DFT results

With DFT-r2SCAN, we obtain for an In atom (with a share of the trapped electrons; neighbours O at 2.12, 2.18 and 2.30 Å; nearest metal Ga at 3.04 Å; 1.62 Å from the defect) at an O vacancy (charge 0; the missing O was bonded to 3 In and 1 Ga; nearest metals In at 1.6 Å, In at 2.2 Å, In at 2.5 Å, Ga at 2.6 Å and Zn at 3.4 Å) in amorphous InGaZnO4 with a low mass density of 4.75 g cm⁻³ (remark: not checked against measurements; a learned potential made the glass; with the core hole its sign may differ) an initial-state In 1s core-level shift (CLS) from the mean In binding energy in the defect-free film of 0.10 eV and an initial-state ΔBE(In 1s) vs. the same atom without the defect of -0.01 eV.